DFT results

According to r2SCAN+rVV10, polar orthorhombic (Pca21) HfO2 with Mg on 6.25% of the cation sites and Mo on 6.25% of the cation sites (fully relaxed, one Hf28Mg2Mo2O64 SQS, uniform switching through the tetragonal P4_2/nmc structure) (remark: the tetragonal structure is distorted) has a mean anion shift relative to the cation sublattice of 0.558 Å and an effective charge of an anion over its travel of -1.98 e.
According to DD-PBE0 on HSE06 geometries, the Cd(Ga)–Sn(Ga) center in GaN (gallium(III) nitride) (charge +1, spin 1/2, about Cs symmetry, nucleus: N with 3 Ga at 1.95 Å and 1 Cd at 2.25 Å, with the most spin) has a ¹⁴N isotropic hyperfine coupling constant of 17.1 MHz, a ¹⁴N dipolar HFCC A_dip (A∥ = A_iso + 2A_dip) of 24.5 MHz, a ¹⁴N quadrupole coupling constant e²qQ/h of 3.32 MHz and a N↑ − N↓ in the atom's Voronoi cell of 0.504 electrons.
According to r2SCAN+rVV10, a ferroelectric Pca2_1 ZrO2(111) film sandwiched between Ru(0001) electrodes under short-circuit conditions (6 cation planes thick, hcp Ru strained to fit the film, abrupt single-domain model, polarization counted from cubic fluorite, with 1/2 O added and 1/2 H added for each outermost cation at its top interface, polarized away from the top interface, planes counted from the interface that the polarization points away from) (remark: not checked against measurements) has a layer-resolved density of states at E_F for cation layer 1 of 0.012 per eV per cation, a layer-resolved density of states at E_F for cation layer 2 of 0.00062 per eV per cation, a layer-resolved density of states at E_F for cation layer 3 of 4.7e-05 per eV per cation, a layer-resolved density of states at E_F for cation layer 4 of 0.00026 per eV per cation, a layer-resolved density of states at E_F for cation layer 5 of 0.0048 per eV per cation and a layer-resolved density of states at E_F for cation layer 6 of 0.099 per eV per cation.
According to HSE06 (partly with r2SCAN force constants) + T-matrix, the point defect P(Al) in α-aluminum oxide (in the q = +2 charge state) (remark: not checked against measurements; the defect's scattering is probably a little low; a charged defect's resonance can depend on the cell's size) has a lowest resonant phonon-scattering frequency, sharp or broad, from the scattering phase shifts of 11 THz.
According to r2SCAN molecular dynamics, the recoil ejection of TiO2 from the surface of TiN(100) with O on N sites, 2.8 per nm², starting from the bare surface (outward-normal kick to the whole TiO2 group incl. shared ligands, 3 Ti-N and 8 O-Ti bonds to the surface, Ti 0.22 Å below the highest atom, 0.71 nm² cell, 0 K, one trajectory, 16.18 eV recoil) has a largest displacement of any substrate atom when the TiO2 fragment breaks free of the surface of 0.20 Å.
According to r2SCAN+rVV10, a Si dangling bond (backed by two Si and one Ge, a centre of the Pb family) near the interface of SiO2 on Si0.5Ge0.5(001) strained to Si (0.9 Å into the Si0.5Ge0.5 from interface 1, total charge 0, reaction: Si• + HF → Si-F + H) (remark: one path at one site in one model; the released atom ends up bonded, not free; an end point may not be fully relaxed; more than one step, with one saddle converged; the path dips below its end; not checked against measurements) has an energy of the transition state relative to the final state of 1.37 eV.
According to r2SCAN+rVV10, the band of the O-H stretch of OH bonded to three La (2 modes per cell) at the reacting site before the step O-H* + SiMe3(NMe2) → O-SiMe3* + HNMe2 on hydroxylated hexagonal La2O3(0001), with 10.0 OH per nm² (1.2 nm² cell) (remark: not checked against measurements; one of several forms of this termination) has an infrared intensity per cell for polarization perpendicular to the surface of 12 km/mol.
At the r2SCAN on HSE06 geometries level, vanadium (V, which isn't a vacancy) on Si's site in Si2N2O in Cmc21 (charge 0, spin 1/2, about C1 symmetry, nucleus: Si with 1 O at 1.62 Å and 3 N at 1.71 to 1.73 Å, 2.97 Å from the atom with the most spin) shows a N↑ − N↓ in the atom's Voronoi cell of 0.004 electrons.
At the r²SCAN level, Ta hopping between interstitial positions in HfC (hafnium monocarbide) in Fm-3m (remark: not checked against measurements) shows a migration barrier in all three dimensions of 1.85 eV and a highest saddle-point energy along the Ta diffusion path relative to bulk Ta of 11.45 eV.
At the BEEF-vdW on rescaled rev-vdW-DF2 geometries level, inward diffusion of O at the Si-terminated NbSi2(10-12) surface (1.0 O atoms/nm², from its most stable site on the surface to that up to 2.15 Å deep) (remark: not checked against measurements; the saddle leads to a state with a displaced host atom) shows an overall ΔE‡ (no ZPE correction) of 2.19 eV.
According to GGA-PBEsol, the Sigma 3 (111)[1-10] symmetric tilt grain boundary in RhAl of CsCl type (uniaxial strain along the GB normal at 0 K with no lateral strain, 28-site bicrystal supercell, shortest dimension 4.2 Å, 12 Å between GBs, E_cut = 450 eV, zero strain at the clean bicrystal length, positive in tension) (remark: not fully relaxed) has a normal stress at 15% strain of 9.6 GPa.
According to ωB97M-V/SMD//B3LYP-D4, water attack on the SiN_x model cluster Si(OH)3-NHSiH3 in the aqueous phase with rupture of the Si–N bond (model with 2 extra explicit waters, reacting associatively in pure water) (remark: this method missed its lab check) has an electronic complexation energy (reactant complex minus separated reactants) of -43.6 kJ mol⁻¹, an electronic energy of TS1 (Si–O bond formation and 2 H transfers) relative to the separated reactants of 38.8 kJ mol⁻¹, an E_el(adduct intermediate) − E_el(separated reactants) of -44.9 kJ mol⁻¹, a TS2 electronic energy (Si-N bond breaks, vs. free reactants) of -37.4 kJ mol⁻¹ and a ΔE_elec of the product complex vs. separated reactants of -70.0 kJ mol⁻¹.
At the r2SCAN+rVV10 level, the etch step CH3F(g) → CH3 (near the surface, with no covalent bond to it) + F (on 2 Mo) (CH3F breaking its C-F bond) on monolayer MoS2 with a top-layer S vacancy fraction of 1/16 (in-plane cell area of 1.40 nm²) shows a change in the slab's outward dipole per simulation cell on going from the unreacted surface to the saddle point of 0.30 e Å and a change in outward dipole moment per cell from the initial surface to the adsorbed products of 0.00 e Å.
According to r²SCAN, an O vacancy near the interface of amorphous Al2O3 on β-Ga2O3(-201) (1.1 Å into the amorphous Al2O3 from interface 1, at a site bonded to 3 Al) (remark: one site in one model; a metastable level in HSE06; the same calculation in HSE06 missed its lab check) has a (+1/0) CTL referenced to the VBM of β-Ga2O3 of 2.52 eV.
At the r²SCAN level, the As(Si)–Ge(Si) center in 4H-silicon carbide (4H, q = +1, Si site with 4 C at 1.88–1.89 Å and Si site with 4 C at 1.89–1.90 Å) (remark: such values missed their lab check) shows a C 1s E_B(defective) − E_B(pristine) in the initial-state picture for an atom 1.2 Å from the defect centre of 1.35 eV, a C 1s E_B(defective) − E_B(pristine) in the initial-state picture for an atom 2.1 Å from the defect centre of 0.59 eV, a C 1s binding-energy shift from the defect-free crystal in the initial-state approximation (average of 2 atoms 2.5 Å from the defect center) of 1.23 eV, a C 1s binding-energy shift from the defect-free crystal in the initial-state approximation (average of 2 atoms 3.1 Å from the defect center) of 0.45 eV, a C 1s E_B(defective) − E_B(pristine) in the initial-state picture for an atom 3.3 Å from the defect centre of 1.19 eV and a silicon 2p initial-state chemical shift in binding energy, referenced to the perfect lattice and averaged over the 2 atoms in the lower-valued of 2 distinct sets lying 3.5 Å from the centre of the defect of 0.28 eV.
According to HSE06 ΔSCF on r2SCAN+rVV10 geometries, a Cl atom (in Cl4Si2; bonded to Si; one of 4 alike) of the adsorbed product of the step O-H* + O-Si(SiCl3)Cl2* → (O)2Si(SiCl3)Cl* + HCl (earlier: Si2Cl6 binds at O-H and loses Cl as HCl; SiCl3 = trichlorosilyl) on Si(100)(2×1) with 0.5 ML OH and 0.5 ML H paired on each dimer, with OH confined to one side of the row (θ = 0.85 nm⁻²) (remark: not checked against measurements; the surface is metastable, as it has a lower form; the product may have lower forms) has a Cl 2p3/2 core-level shift (CLS) from the line of Cl bound to Si in gas-phase Si2Cl6 of -1.62 eV.
According to optB88-vdW//rev-vdW-DF2, the reaction Ni(acac)2(g) + 16 H2O(g) → Ni(s) + 10 CO2(g) + 23 H2(g) (acac: acetylacetonate) (remark: this method missed its lab check, putting depositions too far uphill) has an E_elec(products) − E_elec(reactants) of 7.93 eV, a Gibbs free energy of reaction at 200 °C and 1 bar partial pressure of each gas of -4.74 eV, a Gibbs free energy of reaction at 300 °C and 1 bar partial pressure of each gas of -6.50 eV and a Gibbs free energy of reaction at 400 °C and 1 bar partial pressure of each gas of -8.33 eV.
At the r2SCAN+rVV10 level, the perovskite polymorph of LaLuO3 (coherently strained (111) film, biaxial ε_∥ = +2%, P21/c symmetry) (remark: not checked against measurements) shows an average La bond length of 2.494 Å, a shortest nearest-neighbour bond length at La sites of 2.377 Å, a CN_eff(La) of 5.8, a maximum lanthanum offset with respect to its site in the ideal structure of 0.30 Å, an average Lu bond length of 2.202 Å and a shortest nearest-neighbour bond length at Lu sites of 2.178 Å.
At the PW6B95-D3(BJ)//ωB97X-D3(BJ) level, the protolytic elimination of HF from MoF5 + CH3OH to form Mo(CH3O)F4 in the gas phase (remark: the same calculation in ωB97M-V missed its lab check on activation energies) shows an enthalpy of the doublet transition state relative to the separated reactants at 298 K of -20.7 kJ mol⁻¹.
At the HSE level, the Si(C)–C(i) center in cubic diamond (carbon) (most favourable atomic arrangement for each defect charge) shows a hydrostatic strain-induced shift in formation energy for charge state q = 0 at ΔV/V = -1.5% of 850 meV, a hydrostatic strain-induced shift in formation energy for charge state q = 0 at ΔV/V = +1.5% of -829 meV, a ΔE_f at -2% biaxial strain in the (001) plane, lowest-energy defect orientation, q = 0 of 1230 meV, a ΔE_f at +2% biaxial strain in the (001) plane, lowest-energy defect orientation, q = 0 of -2356 meV, a formation enthalpy change of the defect in charge state 0 with uniaxial loading along [110] to -1% strain, preferred orientation of 278 meV and a formation enthalpy change of the defect in charge state 0 with uniaxial loading along [110] to +1% strain, preferred orientation of -631 meV.
At the r²SCAN level, interstitial B in BN in F-43m (charge -1, Cs but nearly C2v symmetry, local vibrational mode: the 2nd highest of 3, mostly of atoms other than the defect's B) shows a mode kinetic energy fraction on N at 1.32 Å from the defect's B of 0.54, a normalised kinetic energy distribution (KED) weight of the B atom contributing more to the mode out of 2 nearby of 0.22, a mode kinetic energy fraction on the smaller contributor of 2 nearby B atoms of 0.15 and a mode kinetic energy fraction on the defect B of 0.03.
At the harmonic transition-state theory on rev-vdW-DF2 level, the reaction Co(CO)3(NO)* → Co(CO)3* + NO* on Si-terminated CoSi2(111) precovered with 2.7 N(CH3)2 per nm² (A = 1.12 nm²) (remark: this method missed its lab check on clean surfaces' barriers; DFT didn't follow the whole path; may be too fast, as any rise to the separated fragments isn't counted) shows a log₁₀ of the forward rate constant k_f (s⁻¹) at 200 °C of 9.0, a log₁₀ of the forward rate constant k_f (s⁻¹) at 300 °C of 9.4 and a log₁₀ of the forward rate constant k_f (s⁻¹) at 400 °C of 9.7.
According to r²SCAN, F hopping between interstitial positions in NbC (niobium monocarbide) in Fm-3m (stable configuration: substitutional F plus the C it ejects, evaluated at the highest-energy saddle for three-dimensional diffusion, 1 C and 3 Nb around F, host C shifted out of lattice positions) has a Bader charge on F of -0.78 e and a V_Bader(F) of 7.7 Å3.
According to ωB97X-D3(BJ), the reactant complex of the gas-phase ligand exchange Ni(acac)2 + Al(CH3)3 → Ni(acac)(CH3) + Al(acac)(CH3)2 (triplet; acac: acetylacetonate) (remark: a ground state's spin is unsure) has an entropy change from the isolated reactants at 298 K and 1 bar of -195.5 J/(mol K).